Simulation summary

Cu₂YMg (Fm3̄m, no. 225), (110) surface plane, 11.6 Å thick layer
functional: r²SCAN
surface energy: 1.15 J/m2

Sc3P2Bi (P63/mmc), Ti substituting for Sc (3-fold site), 1 in 18
functional: HSE06
density of states within about 0.4 eV of the Fermi level: 0.313 states/eV per atom

Y4CuSeS2 (P2/m), Ta substituting for Y (next to 2 Cu, 3 S and 1 Se), 1 in 16
functional: rev-vdW-DF2
density of states within about 0.4 eV of the Fermi level: 0.503 states/eV per atom

Al2PSb (R3m)
functional: HSE06
calculated band gap: 1.00 eV

NpTe (Fm-3m), (110) surface, 4.3 Å film
functional: PBEsol
mean distance to the nearest neighbour: 3.028 Å
distance between the film's outermost nuclei: 3.125 Å
shortest distance between two atoms: 3.028 Å

CuAlTe2, neutral Te vacancy (site 1 of 2) in a sheet, 36-atom cell
functional: HSE06
ionization energy: 5.22 eV

CdAl2Te4 (P-42m), neutral Al vacancy, 28-atom cell, from the pure elements
functional: r²SCAN+D3(BJ)-ATM
formation energy: 2.99 eV

AlVO₃ (P2₁/m, no. 11)
functional: PET-OMat-S (machine-learned potential)
remark: not the ground state
lowest optical phonon at the zone centre (negative if imaginary): 179.7 cm⁻¹

In₅CuPd₆ (C2/m, no. 12)
functional: r²SCAN+D3(BJ)
density of states within about 0.4 eV of the Fermi level: 0.357 states/eV per atom

Sc4BiTe2Se (P2/m), neutral Te vacancy (site 1 of 2), 32-atom cell, from the pure elements
functional: r²SCAN+SOC
remark: doubtful: it includes the strain energy of another functional's geometry
formation energy: 3.72 eV

AlPt₆Y₂ (C2/m, no. 12), (001) surface plane, 6.0 Å thick layer
functional: r²SCAN
work function: 4.51 eV

Al₃PtTi₂ (P6₃/mmc, no. 194)
functional: r²SCAN
reflectance at 589 nm: 54.32 %
refractive index at 589 nm: 3.231
extinction coefficient at 589 nm: 3.224
refractive index at 193 nm: 1.564
extinction coefficient at 193 nm: 2.505

Mg₄N₂HF (Imma, no. 74)
functional: WC
remark: doubtful: it includes the strain energy of another functional's geometry
energy of mixing from Mg2NF and Mg2NH in the Fd-3m structure: 4.324 meV/atom

SrBi2O6 (P63/mcm)
functional: HISS
calculated band gap: 3.24 eV
experimental value: SrBi2O6 (P-31m): optical gap = 2.0 eV (diffuse reflectance)

Pt₂RhTi₃, (110) thin film, approximately 8 Å in thickness, {110}-oriented in the parent tetragonal frame, gold in place of the outermost platinum
functional: PBEsol
mean distance to the nearest neighbour: 2.669 Å
height between the outermost atoms: 6.302 Å
distance from a replaced site to the nearest atom of the rest of the film: 2.728 Å

Pb₄BaSe₅ (Immm, no. 71), (010) surface plane, 12.4 Å thick layer
functional: PBEsol
ionization energy: 4.25 eV

PdMg₃ (P6₃/mmc, no. 194), (112̄0) surface plane, 4.6 Å thick layer
functional: r²SCAN
surface energy: 0.82 J/m2

CoFeB₂ (P2₁/c, no. 14)
functional: PET-OMat-S (machine-learned potential)
bulk modulus: 283 GPa

MnCa₂I₆, Cu_Mn defect in a sheet, on 1 of 4 sublattice sites
functional: HSE06
remark: doubtful: the cell's symmetry or starting geometry may have kept it from a lower structure
calculated widest gap near the Fermi level: 3.077 eV
calculated gap between filled and empty levels: 1.029 eV

ZnBeS₂ (I4̄2d, no. 122)
functional: r²SCAN
calculated widest gap near the Fermi level: 3.576 eV
calculated gap between filled and empty levels: 3.576 eV

Ba2Pd3As3 (Immm), neutral Pd vacancy (site 2 of 4), 32-atom cell
functional: r²SCAN
mean outward shift of the defect site's first shell of neighbours: 0.083 Å
largest shift of a host atom: 0.114 Å

InGaAl2P4 (R3m), Si substituting for P (next to 3 Al and 1 Ga), 1 in 16
functional: r²SCAN
lattice constant a: 3.940 Å
lattice constant c: 38.98 Å
mean distance from the doped site to its 4 nearest neighbours: 2.426 Å
change in volume per atom: 0.833 %

AlNiPdHf (P3̄m1, no. 164), (101̄0) surface plane, 10.8 Å thick layer
functional: HISS
remark: doubtful: it includes the strain energy of another functional's geometry
surface energy: 2.43 J/m2

Be₂LiNaAs₂ (P3̄m1, no. 164), (112̄0) surface plane, 9.5 Å thick layer
functional: PBEsol
surface energy: 0.63 J/m2